Relaxed structures from a DFT study of P on Si's site next to interstitial N in SiC (P63mc)

They can include metastable forms and reference structures, such as a clean host or a free molecule. Learned potentials proposed many of the starting structures, and made any amorphous part.

A periodic cell (C200NPSi199, charge +1, net moment 1 μB), relaxed in DD-r2SCAN (15.1% exact exchange):
401
Lattice="15.3472 0 0 -7.6736 13.2911 0 0 0 20.0951" pbc="T T T"
Si 0 -0.001 0
Si 3.068 0 0.001
Si 6.138 0.002 0.002
Si 9.208 0.002 0.002
Si 12.278 0 0.001
Si 4.604 2.66 0.001
Si 7.673 2.659 0.004
Si 10.743 2.66 0.001
Si 6.139 5.318 0
Si 9.209 5.317 0
Si 7.674 7.974 0
Si -6.139 10.632 0.002
Si -3.071 10.634 -0.002
Si 3.07 10.634 -0.002
Si 6.139 10.632 0.002
C 0 0.002 1.884
C 3.067 0.004 1.886
C 6.138 0.006 1.886
C 9.21 0.007 1.887
C 12.28 0.005 1.885
C -1.534 2.662 1.88
C 1.534 2.662 1.879
C 4.604 2.663 1.885
C 7.674 2.663 1.888
C 10.744 2.663 1.885
C -3.07 5.322 1.878
C 0 5.327 1.874
C 3.071 5.323 1.877
C 6.139 5.321 1.885
C 9.209 5.32 1.885
C -4.604 7.979 1.882
C -1.54 7.986 1.869
C 1.54 7.986 1.868
C 4.605 7.979 1.881
C 7.674 7.978 1.885
C -6.14 10.636 1.887
C -3.072 10.64 1.881
C 0 10.641 1.879
C 3.072 10.64 1.881
C 6.14 10.636 1.886
Si 0.001 1.775 2.505
Si 3.07 1.777 2.509
Si 6.138 1.779 2.515
Si 9.21 1.779 2.515
Si 12.278 1.777 2.508
Si -1.536 4.438 2.497
Si 1.538 4.437 2.497
Si 4.604 4.436 2.51
Si 7.674 4.436 2.513
Si 10.744 4.436 2.511
Si -3.069 7.094 2.506
Si 0 7.112 2.481
Si 3.069 7.095 2.504
Si 6.139 7.093 2.511
Si 9.209 7.093 2.511
Si 7.674 9.75 2.513
Si -4.604 9.751 2.511
Si -1.536 9.758 2.503
Si 1.536 9.758 2.502
Si 4.604 9.751 2.51
Si -6.14 12.409 2.514
Si -3.071 12.412 2.511
Si 0 12.413 2.511
Si 3.071 12.412 2.511
Si 6.14 12.409 2.513
C 0.002 1.776 4.397
C 3.069 1.781 4.401
C 6.137 1.783 4.407
C 9.213 1.784 4.409
C 12.28 1.781 4.402
C -1.531 4.443 4.386
C 1.534 4.443 4.385
C 4.603 4.438 4.402
C 7.675 4.438 4.404
C 10.747 4.438 4.405
C -3.066 7.096 4.401
C 0.001 7.137 4.353
C 3.068 7.098 4.397
C 6.138 7.094 4.402
C 9.21 7.094 4.403
C -4.604 9.753 4.403
C -1.537 9.768 4.391
C 1.538 9.769 4.391
C 4.604 9.754 4.402
C 7.674 9.751 4.405
C -6.141 12.411 4.409
C -3.072 12.417 4.402
C 0.001 12.421 4.401
C 3.073 12.419 4.404
C 6.14 12.411 4.408
Si 0.003 5.377 4.943
Si -0.001 0.006 5.027
Si 3.068 0.009 5.024
Si 6.137 0.011 5.022
Si 9.21 0.011 5.023
Si 12.281 0.009 5.024
Si -1.531 2.666 4.999
Si 1.536 2.667 5.006
Si 4.601 2.668 5.027
Si 7.674 2.668 5.026
Si 10.749 2.668 5.027
Si -3.064 5.323 5.018
Si 3.068 5.325 5.016
Si 6.139 5.323 5.022
Si 9.21 5.323 5.022
Si -4.603 7.981 5.021
Si -1.534 8.001 5.003
Si 1.536 8.002 5.002
Si 4.604 7.981 5.02
Si 7.674 7.978 5.022
Si -6.139 10.637 5.024
Si -3.071 10.647 5.018
Si 0 10.65 5.015
Si 3.072 10.647 5.017
Si 6.139 10.636 5.023
C 0.004 5.437 6.784
C -0.004 0.005 6.927
C 3.064 0.012 6.909
C 6.136 0.013 6.908
C 9.211 0.013 6.909
C 12.287 0.015 6.917
C -1.509 2.677 6.898
C 1.517 2.676 6.904
C 4.592 2.669 6.917
C 7.676 2.667 6.913
C 10.762 2.668 6.925
C -3.059 5.318 6.918
C 3.065 5.324 6.907
C 6.138 5.32 6.908
C 9.213 5.319 6.909
C -4.601 7.977 6.908
C -1.538 8.015 6.887
C 1.54 8.017 6.886
C 4.603 7.98 6.906
C 7.674 7.975 6.908
C -6.139 10.635 6.911
C 6.139 10.635 6.91
C -3.072 10.651 6.902
C 0 10.655 6.9
C 3.074 10.653 6.903
Si 0.007 3.688 7.34
Si 1.531 0.893 7.544
Si 4.6 0.894 7.538
Si 7.673 0.894 7.537
Si 10.745 0.891 7.539
Si 13.819 0.904 7.533
Si 6.134 3.549 7.537
Si 9.215 3.549 7.537
Si 12.315 3.542 7.534
Si 3.047 3.551 7.544
Si 4.603 6.206 7.534
Si 7.674 6.203 7.535
Si 10.748 6.204 7.534
Si -1.536 6.253 7.501
Si 1.545 6.254 7.497
Si -3.073 8.882 7.527
Si 0.001 8.888 7.524
Si 3.076 8.883 7.526
Si 6.139 8.859 7.534
Si 9.209 8.859 7.535
Si -4.606 11.526 7.535
Si -1.537 11.533 7.533
Si 1.536 11.532 7.533
Si 4.608 11.525 7.534
Si 7.672 11.514 7.538
N -0.031 4.137 8.976
C 1.569 0.783 9.438
C 4.601 0.881 9.432
C 7.672 0.888 9.429
C 10.738 0.876 9.435
C 3.016 3.523 9.446
C 6.132 3.541 9.43
C 9.225 3.539 9.431
C 4.596 6.19 9.424
C 7.677 6.191 9.427
C 10.76 6.177 9.425
C -1.567 6.306 9.401
C 1.572 6.301 9.396
C 6.139 8.845 9.426
C 9.209 8.843 9.426
C -3.083 8.883 9.419
C 0.001 8.89 9.419
C 3.085 8.885 9.418
C -4.598 11.492 9.427
C -1.538 11.527 9.426
C 1.536 11.526 9.426
C 4.602 11.499 9.427
C 7.665 11.493 9.43
C 13.761 0.833 9.473
C 12.362 3.485 9.471
C -0.058 3.023 9.75
Si 3.047 5.32 10.042
Si 6.135 5.312 10.049
Si 0.004 5.54 9.963
Si -4.597 7.966 10.044
Si -1.552 8.038 10.042
Si 1.554 8.034 10.04
Si 4.6 7.967 10.044
Si 7.674 7.962 10.048
Si -3.068 10.633 10.049
Si -0.002 10.65 10.047
Si 3.066 10.633 10.049
Si 9.213 10.612 10.05
Si 6.139 0.002 10.052
Si 10.735 2.634 10.068
Si 4.597 2.652 10.056
Si 7.672 2.655 10.051
Si -3.032 5.33 10.052
Si 9.213 5.311 10.051
Si 6.133 10.609 10.052
Si -4.573 13.236 10.059
Si 4.553 13.231 10.072
Si 7.687 13.239 10.069
Si 1.523 13.289 10.054
Si 1.624 2.476 10.165
P 13.703 2.475 10.168
C 0.001 5.28 11.847
C 4.604 2.647 11.941
C 10.735 2.644 11.944
C 7.671 2.654 11.934
C -3.065 5.306 11.925
C 3.063 5.308 11.924
C 6.136 5.309 11.932
C 9.21 5.308 11.932
C -1.534 7.975 11.925
C 1.533 7.973 11.924
C 4.6 7.964 11.928
C 7.673 7.964 11.932
C 10.746 7.963 11.928
C -3.066 10.623 11.934
C -0.002 10.631 11.932
C 3.063 10.621 11.934
C 6.135 10.617 11.934
C 9.209 10.617 11.933
C -4.594 13.268 11.945
C -1.535 13.286 11.937
C 1.529 13.284 11.938
C 4.586 13.263 11.95
C 7.672 13.263 11.944
C 1.568 2.603 12.011
C 13.762 2.586 11.954
Si -1.538 4.42 12.532
Si 1.541 4.409 12.543
Si 0 7.079 12.538
Si 0.013 1.725 12.593
Si 3.102 1.738 12.61
Si 12.224 1.724 12.61
Si 6.141 1.766 12.567
Si 9.194 1.763 12.571
Si 4.602 4.422 12.561
Si 7.671 4.425 12.563
Si 10.739 4.423 12.564
Si -3.066 7.086 12.558
Si 3.066 7.081 12.556
Si 6.136 7.08 12.561
Si 9.209 7.081 12.561
Si -4.6 9.735 12.562
Si -1.532 9.743 12.566
Si 1.528 9.741 12.565
Si 4.598 9.733 12.564
Si 7.673 9.733 12.564
Si -6.128 12.382 12.573
Si -3.061 12.389 12.572
Si -0.004 12.399 12.567
Si 3.051 12.383 12.576
Si 6.13 12.38 12.574
C -1.531 4.409 14.423
C 1.53 4.419 14.435
C 10.743 4.421 14.449
C -3.069 7.078 14.444
C -0.001 7.069 14.429
C 3.067 7.08 14.444
C 6.137 7.081 14.449
C 9.208 7.081 14.449
C -0.008 1.756 14.462
C 3.082 1.753 14.481
C 6.14 1.766 14.455
C 9.204 1.765 14.457
C 12.266 1.755 14.474
C 4.602 4.422 14.45
C 7.673 4.424 14.451
C -4.603 9.738 14.451
C -1.533 9.738 14.452
C 1.531 9.738 14.451
C 4.6 9.738 14.452
C 7.673 9.738 14.452
C -6.138 12.394 14.459
C -3.066 12.394 14.459
C -0.002 12.398 14.455
C 3.062 12.393 14.46
C 6.134 12.393 14.458
Si 1.538 2.648 15.074
Si 13.807 2.645 15.078
Si 4.61 2.652 15.086
Si 7.671 2.654 15.078
Si 10.733 2.652 15.085
Si 0.001 5.303 15.061
Si 3.067 5.309 15.066
Si 6.137 5.31 15.073
Si 9.206 5.311 15.073
Si 12.279 5.306 15.063
Si -1.534 7.965 15.064
Si 1.532 7.964 15.064
Si 4.602 7.966 15.071
Si 7.672 7.966 15.073
Si 10.743 7.966 15.071
Si -3.068 10.623 15.076
Si -0.001 10.626 15.076
Si 3.065 10.621 15.077
Si 6.136 10.619 15.077
Si 9.209 10.621 15.077
Si -4.599 13.275 15.089
Si -1.534 13.285 15.079
Si 1.53 13.284 15.081
Si 4.597 13.272 15.088
Si 7.671 13.273 15.083
C -0.002 5.309 16.944
C 3.067 5.31 16.949
C 12.28 5.309 16.946
C -1.534 7.969 16.947
C 1.532 7.968 16.947
C 1.534 2.653 16.954
C 4.607 2.655 16.964
C 7.673 2.655 16.96
C 10.74 2.655 16.962
C 13.81 2.653 16.955
C 6.138 5.312 16.955
C 9.208 5.312 16.955
C 4.603 7.969 16.953
C 7.673 7.969 16.955
C 10.743 7.969 16.952
C -3.07 10.628 16.957
C -0.001 10.63 16.956
C 3.068 10.627 16.957
C 6.138 10.626 16.958
C 9.208 10.626 16.958
C -4.604 13.282 16.966
C -1.535 13.288 16.96
C 1.533 13.288 16.961
C 4.602 13.283 16.964
C 7.673 13.284 16.961
Si 1.535 0.88 17.587
Si 4.604 0.882 17.591
Si 7.672 0.884 17.59
Si 10.741 0.882 17.59
Si 13.811 0.88 17.587
Si -0.001 3.54 17.581
Si 3.069 3.541 17.584
Si 6.139 3.542 17.59
Si 9.206 3.542 17.589
Si 12.276 3.541 17.585
Si -1.535 6.198 17.577
Si 1.533 6.198 17.576
Si 4.603 6.198 17.582
Si 7.673 6.199 17.585
Si 10.744 6.198 17.58
Si -3.07 8.856 17.58
Si -0.001 8.857 17.579
Si 3.068 8.855 17.58
Si 6.138 8.855 17.585
Si 9.208 8.855 17.585
Si -4.605 11.512 17.59
Si -1.536 11.516 17.586
Si 1.534 11.515 17.587
Si 4.603 11.511 17.589
Si 7.673 11.511 17.588
C 1.534 0.886 19.475
C 4.603 0.886 19.478
C 7.673 0.887 19.478
C 10.743 0.887 19.478
C 13.813 0.886 19.474
C -0.001 3.545 19.469
C 3.069 3.545 19.472
C 6.139 3.545 19.478
C 9.208 3.545 19.477
C 12.277 3.545 19.473
C -1.536 6.203 19.466
C 1.534 6.203 19.465
C 4.604 6.202 19.471
C 7.674 6.202 19.474
C 10.743 6.202 19.47
C -3.072 8.862 19.468
C -0.001 8.862 19.467
C 3.071 8.862 19.468
C 6.139 8.86 19.474
C 9.208 8.86 19.474
C -4.606 11.518 19.477
C -1.536 11.52 19.474
C 1.535 11.52 19.475
C 4.605 11.518 19.476
C 7.673 11.517 19.476
Si -1.535 2.659 20.091
Si 1.534 2.659 20.091
Si -3.07 5.319 20.089
Si 0 5.319 20.086
Si 3.07 5.318 20.089
Si -4.604 7.975 20.092
Si -1.538 7.978 20.084
Si 1.537 7.978 20.083
Si 4.604 7.975 20.092
Si -0.001 10.635 20.091

A periodic cell (C200NPSi199), relaxed in DD-r2SCAN (15.1% exact exchange):
401
Lattice="15.3472 0 0 -7.6736 13.2911 0 0 0 20.0951" pbc="T T T"
Si 0 0.004 0.002
Si 3.071 0.004 0.002
Si 6.14 0.005 -0.001
Si 9.207 0.005 -0.001
Si 12.275 0.004 0.002
Si -1.536 2.662 0
Si 1.535 2.662 0
Si 4.606 2.663 -0.001
Si 7.673 2.665 -0.002
Si 10.74 2.663 -0.001
Si 0 5.319 -0.001
Si -1.535 7.977 0
Si 1.534 7.977 0
Si -6.139 10.639 -0.001
Si -3.068 10.638 0.001
Si 0 10.635 0
Si 3.068 10.638 0.001
Si 6.138 10.639 -0.001
C 0 0.008 1.887
C 3.074 0.008 1.888
C 6.142 0.008 1.887
C 9.205 0.008 1.887
C 12.273 0.008 1.888
C -1.537 2.665 1.884
C 1.536 2.665 1.884
C 4.608 2.666 1.886
C 7.673 2.674 1.887
C 10.739 2.666 1.886
C -3.071 5.323 1.882
C 0 5.321 1.884
C 3.07 5.323 1.882
C 6.135 5.334 1.871
C 9.212 5.334 1.871
C -4.601 7.987 1.877
C -1.535 7.979 1.884
C 1.534 7.979 1.884
C 4.6 7.987 1.877
C 7.673 7.991 1.873
C -6.138 10.645 1.883
C -3.066 10.643 1.888
C 0 10.636 1.886
C 3.066 10.643 1.888
C 6.137 10.645 1.883
Si 0 1.781 2.513
Si 3.072 1.781 2.513
Si 6.142 1.78 2.515
Si 9.205 1.78 2.515
Si 12.275 1.781 2.513
Si -1.537 4.437 2.511
Si 1.536 4.437 2.511
Si 4.607 4.441 2.508
Si 10.739 4.441 2.508
Si 7.673 4.461 2.495
Si -3.071 7.096 2.51
Si 0 7.092 2.513
Si 3.071 7.096 2.51
Si 6.138 7.109 2.5
Si 9.209 7.109 2.5
Si -4.604 9.759 2.509
Si -1.535 9.75 2.513
Si 1.534 9.75 2.513
Si 4.603 9.759 2.509
Si 7.673 9.762 2.508
Si -6.137 12.416 2.515
Si -3.064 12.415 2.518
Si 0 12.407 2.51
Si 3.064 12.415 2.518
Si 6.136 12.416 2.515
C 0 1.784 4.403
C 3.076 1.784 4.403
C 6.151 1.778 4.415
C 9.196 1.778 4.415
C 12.271 1.784 4.403
C -1.538 4.438 4.402
C 1.537 4.438 4.402
C 4.611 4.444 4.399
C 10.736 4.444 4.399
C 7.673 4.491 4.371
C -3.073 7.097 4.401
C 0 7.092 4.404
C 3.072 7.097 4.401
C 6.137 7.127 4.384
C 9.21 7.127 4.384
C -1.536 9.747 4.406
C 1.535 9.747 4.406
C -4.602 9.767 4.398
C 4.602 9.767 4.398
C 7.673 9.774 4.398
C -6.133 12.423 4.407
C -3.055 12.418 4.419
C 0 12.396 4.404
C 3.055 12.418 4.419
C 6.132 12.423 4.407
Si 0 0.014 5.026
Si 3.08 0.015 5.031
Si 6.164 0.001 5.027
Si 9.183 0.001 5.027
Si 12.267 0.015 5.031
Si -1.538 2.666 5.023
Si 1.538 2.666 5.023
Si 4.612 2.67 5.022
Si 7.673 2.728 4.984
Si 10.735 2.67 5.022
Si -3.073 5.324 5.023
Si 0 5.319 5.023
Si 3.073 5.324 5.023
Si 6.133 5.366 5.008
Si 9.214 5.366 5.008
Si -4.602 7.997 5.019
Si -1.537 7.973 5.025
Si 1.536 7.973 5.025
Si 4.601 7.997 5.019
Si 7.673 8.005 5.015
Si -3.068 10.638 5.024
Si 0 10.621 5.03
Si 3.067 10.638 5.024
Si -6.137 10.652 5.023
Si 6.136 10.652 5.023
C 7.673 3.075 6.792
C 0 0.013 6.91
C 3.103 0.014 6.917
C 12.244 0.014 6.917
C 1.541 2.662 6.906
C 4.63 2.668 6.902
C 10.716 2.668 6.902
C 13.806 2.662 6.906
C -3.072 5.322 6.906
C 0 5.313 6.907
C 3.072 5.322 6.906
C 6.098 5.449 6.88
C 9.249 5.449 6.88
C -4.593 8.015 6.901
C -1.538 7.964 6.91
C 1.538 7.964 6.91
C 4.593 8.015 6.901
C 7.673 8.022 6.899
C -3.077 10.622 6.906
C 0 10.593 6.92
C 3.076 10.622 6.906
C -6.135 10.657 6.907
C 6.135 10.657 6.907
C -1.489 13.218 6.946
C 1.489 13.218 6.946
Si 1.546 0.892 7.539
Si 13.8 0.892 7.539
Si 0 3.542 7.537
Si 3.077 3.546 7.536
Si 12.269 3.547 7.536
Si 6.086 3.709 7.496
Si 9.261 3.709 7.496
Si -1.535 6.193 7.538
Si 1.535 6.193 7.538
Si 4.581 6.26 7.533
Si 7.673 6.258 7.525
Si 10.765 6.26 7.533
Si 0 8.827 7.544
Si -3.068 8.86 7.541
Si 3.068 8.86 7.541
Si 6.134 8.886 7.534
Si 9.213 8.886 7.534
Si -4.598 11.528 7.542
Si 4.598 11.528 7.542
Si 7.673 11.533 7.537
Si 4.645 0.9 7.565
Si 10.701 0.9 7.565
Si -1.55 11.435 7.559
Si 1.549 11.435 7.559
P 7.673 0.543 7.731
N 7.673 2.099 7.817
C 1.54 0.882 9.428
C 4.629 0.871 9.445
C 10.718 0.871 9.445
C 13.807 0.882 9.428
C 0 3.535 9.426
C 3.072 3.535 9.423
C 12.275 3.535 9.423
C 6.115 3.583 9.379
C 9.231 3.583 9.379
C -1.536 6.188 9.427
C 1.535 6.188 9.427
C 4.601 6.209 9.423
C 7.673 6.215 9.417
C 10.745 6.209 9.423
C -3.076 8.838 9.43
C 0 8.83 9.432
C 3.075 8.838 9.43
C 6.137 8.865 9.425
C 9.209 8.865 9.425
C -1.557 11.446 9.442
C 1.556 11.446 9.442
C -4.602 11.513 9.432
C 4.601 11.513 9.432
C 7.673 11.52 9.428
C 7.673 0.598 9.535
Si 7.673 2.559 9.74
Si 0 -0.001 10.049
Si 1.538 2.654 10.048
Si 4.623 2.664 10.037
Si 10.724 2.664 10.037
Si 13.809 2.654 10.048
Si 0 5.305 10.049
Si 3.075 5.309 10.045
Si 6.141 5.32 10.041
Si 9.205 5.32 10.041
Si 12.271 5.309 10.045
Si 7.673 7.978 10.045
Si -1.539 7.955 10.053
Si 1.539 7.955 10.053
Si 4.61 7.966 10.052
Si 10.737 7.966 10.052
Si -3.088 10.594 10.062
Si 0 10.591 10.064
Si 3.088 10.594 10.062
Si 6.14 10.632 10.051
Si 9.206 10.632 10.051
Si -1.577 13.186 10.12
Si 1.577 13.186 10.12
Si -4.6 13.286 10.053
Si 4.6 13.286 10.053
C 7.673 2.619 11.826
C 1.536 2.652 11.931
C 4.61 2.651 11.921
C 10.736 2.651 11.921
C 13.81 2.652 11.931
C 0 5.307 11.932
C 3.072 5.308 11.929
C 6.141 5.31 11.922
C 9.206 5.31 11.922
C 12.275 5.308 11.929
C -1.538 7.962 11.936
C 1.537 7.962 11.936
C 4.609 7.966 11.935
C 7.673 7.972 11.929
C 10.737 7.966 11.935
C -3.078 10.615 11.944
C 0 10.612 11.943
C 3.078 10.615 11.944
C 6.14 10.629 11.935
C 9.207 10.629 11.935
C -4.604 13.283 11.936
C 4.604 13.283 11.936
C 7.673 13.288 11.932
C -1.551 13.254 11.972
C 1.55 13.254 11.972
Si 6.158 1.766 12.527
Si 9.189 1.766 12.527
Si 7.673 4.384 12.507
Si 0 1.769 12.56
Si 3.076 1.768 12.556
Si 12.271 1.768 12.556
Si -1.538 4.424 12.559
Si 1.537 4.424 12.559
Si 4.61 4.421 12.552
Si 10.736 4.421 12.552
Si -3.075 7.078 12.561
Si 0 7.078 12.562
Si 3.074 7.078 12.561
Si 6.144 7.076 12.558
Si 9.202 7.076 12.558
Si -4.612 9.734 12.568
Si -1.54 9.732 12.569
Si 1.539 9.732 12.569
Si 4.611 9.734 12.568
Si 7.673 9.741 12.562
Si -6.141 12.401 12.563
Si -3.084 12.386 12.585
Si 0 12.382 12.58
Si 3.083 12.386 12.585
Si 6.14 12.401 12.563
C 3.071 1.767 14.448
C 6.142 1.764 14.434
C 9.205 1.764 14.434
C 12.276 1.767 14.448
C -1.536 4.426 14.449
C 1.535 4.426 14.449
C 4.605 4.424 14.443
C 7.673 4.413 14.422
C 10.742 4.424 14.443
C 6.141 7.082 14.448
C 9.206 7.082 14.448
C 0 1.769 14.45
C -3.072 7.082 14.451
C 0 7.083 14.452
C 3.071 7.082 14.451
C -4.608 9.74 14.456
C -1.537 9.739 14.457
C 1.536 9.739 14.457
C 4.608 9.74 14.456
C 7.673 9.743 14.452
C -6.141 12.402 14.453
C -3.077 12.394 14.466
C 0 12.393 14.463
C 3.076 12.394 14.466
C 6.14 12.402 14.453
Si 7.673 2.65 15.057
Si 1.536 2.654 15.069
Si 4.61 2.652 15.062
Si 10.737 2.652 15.062
Si 13.81 2.654 15.069
Si 0 5.311 15.07
Si 3.072 5.31 15.068
Si 6.145 5.305 15.056
Si 9.202 5.305 15.056
Si 12.274 5.31 15.068
Si -1.537 7.967 15.073
Si 1.536 7.967 15.073
Si 4.607 7.967 15.071
Si 7.673 7.969 15.069
Si 10.739 7.967 15.071
Si -3.073 10.624 15.079
Si 0 10.624 15.079
Si 3.073 10.624 15.079
Si 6.14 10.63 15.073
Si 9.206 10.63 15.073
Si -7.674 13.289 15.073
Si -4.607 13.288 15.076
Si -1.536 13.288 15.069
Si 1.536 13.288 15.069
Si 4.606 13.288 15.076
C 7.673 2.656 16.948
C 6.141 5.313 16.946
C 9.206 5.313 16.946
C 0 0.001 16.958
C 3.068 0 16.959
C 6.138 -0.001 16.956
C 9.208 -0.001 16.956
C 12.278 0 16.959
C 1.535 2.657 16.955
C 4.606 2.656 16.95
C 10.741 2.656 16.95
C 13.811 2.657 16.955
C 0 5.314 16.955
C 3.07 5.314 16.953
C 12.277 5.314 16.953
C -1.535 7.971 16.957
C 1.535 7.971 16.957
C 4.604 7.973 16.955
C 7.673 7.975 16.953
C 10.742 7.973 16.955
C -6.139 10.634 16.957
C -3.07 10.63 16.961
C 0 10.629 16.961
C 3.069 10.63 16.961
C 6.139 10.634 16.957
Si 1.534 0.887 17.586
Si 4.605 0.887 17.583
Si 7.673 0.887 17.581
Si 10.742 0.887 17.583
Si 13.812 0.887 17.586
Si 0 3.543 17.583
Si 3.072 3.543 17.581
Si 6.14 3.543 17.577
Si 9.206 3.543 17.577
Si 12.275 3.543 17.581
Si -1.536 6.2 17.583
Si 1.535 6.2 17.583
Si 4.606 6.201 17.577
Si 7.673 6.202 17.575
Si 10.741 6.201 17.577
Si -3.07 8.859 17.585
Si 0 8.858 17.586
Si 3.069 8.859 17.585
Si 6.139 8.861 17.581
Si 9.208 8.861 17.581
Si -4.604 11.519 17.586
Si -1.535 11.519 17.585
Si 1.534 11.519 17.585
Si 4.604 11.519 17.586
Si 7.673 11.52 17.585
C 1.535 0.889 19.477
C 4.605 0.89 19.475
C 7.673 0.892 19.475
C 10.741 0.89 19.475
C 13.811 0.889 19.477
C 0 3.546 19.474
C 3.071 3.547 19.473
C 6.139 3.549 19.47
C 9.207 3.549 19.47
C 12.276 3.547 19.473
C -1.535 6.204 19.473
C 1.534 6.204 19.473
C 4.603 6.207 19.467
C 7.673 6.209 19.466
C 10.744 6.207 19.467
C -3.068 8.865 19.475
C 0 8.862 19.476
C 3.067 8.865 19.475
C 6.137 8.867 19.471
C 9.209 8.867 19.471
C -4.603 11.523 19.476
C -1.534 11.523 19.476
C 1.533 11.523 19.476
C 4.602 11.523 19.476
C 7.673 11.524 19.475
Si -3.071 5.32 20.091
Si 3.07 5.32 20.091
Si 6.137 5.324 20.085
Si 9.209 5.324 20.085
Si -4.603 7.98 20.09
Si 4.602 7.98 20.09
Si 7.673 7.982 20.087
